Compound; Space group; Case; Theory; Remark; Highest optical phonon frequency at Γ [cm⁻¹]
CeSnO4; P4/mmm; -4.5% biaxial strain in the (001) plane; DFT-HSE06; "doubtful; without LO-TO splitting"; 671
silver(I) phosphate; P3̄m1, no. 164; under uniaxial strain of -0.5% in the [112̄0] direction; PET-OMAD-S (machine-learned potential); without LO-TO splitting; 967
Zr₃ScV₄Ge₄; I4mm, no. 107; -; DFT-PBEsol; without LO-TO splitting; 304
Mn2AlB2 MAB phase; Cmmm; -2% uniaxial strain along [100]; DFT-PBEsol; without LO-TO splitting; 943
LuTa₂Ge₂; I4/mmm, no. 139; -; DFT-PBEsol; without LO-TO splitting; 305
SrCaNCl; R3̄m, no. 166; -; DFT (LDA); without LO-TO splitting; 505
Mg3ZnSeTe3; Cm; +0.75% biaxial strain in the (100) plane; DFT-HSE06; without LO-TO splitting; 286
Sr₅CaAg₄Hg₂; C2/m, no. 12; -; PET-OMat-S (machine-learned potential); without LO-TO splitting; 139